DD-r2SCAN run on monoclinic HfO2, substitutional P on the O site, on O bonded to 3 Hf at 2.08 Å on average, magnetization 0 μB per cell at charge +5 and 1 μB per cell at charge +4, not the lowest-energy form at charge +4 (remark: it has rearranged away from the named sites; one charge is never the lowest (negative U); the host also self-traps holes; such values missed their lab check) finished: emission FWHM at 0 K for hole capture in charge state +4 = 0.55 eV
DD-r2SCAN run on beta-Si3N4, missing N atom, on N bonded to 3 Si at 1.74 Å on average, magnetization 0 μB per cell at charge -1 and 1 μB per cell at charge -2, not the lowest-energy form at charge -2 (remark: such values missed their lab check) finished: emission FWHM at 0 K for hole capture in charge state -2 = 0.63 eV
hybrid DFT (HSE06) run on 4H-SiC (#186), missing Si atom next to substitutional F on the C site, at the h site of Si and the k site of C, spin moment 1 μB in charge state +2 and 2 μB in charge state +1 (remark: may be a broken-symmetry spin state; such values missed their lab check) finished: full width at half maximum of the emission band at 0 K for electron capture at charge +2 = 0.34 eV, emission FWHM at 0 K for hole capture in charge state +1 = 0.34 eV